Simulation summary

amorphous ternary oxide containing indium and zinc in a mole ratio of 1 to 5, O atom (bonded to 1 In and 3 Zn; 3.78 Å from the defect) at interstitial H (charge +1; as a hydroxyl; nearest metals Zn at 2.3 Å, Zn at 2.3 Å, Zn at 2.6 Å, Zn at 2.6 Å and Zn at 2.7 Å) by r2SCAN (remark: not checked against measurements; a learned potential made the glass; without the cell's charged background, about 0.2 eV higher per unit of positive charge; with the core hole its sign may differ) => initial-state contribution to the O 1s binding energy shift from the average over O atoms in the defect-free film 0.08 eV, defect-induced initial-state shift in the O 1s binding energy of the same atom -0.16 eV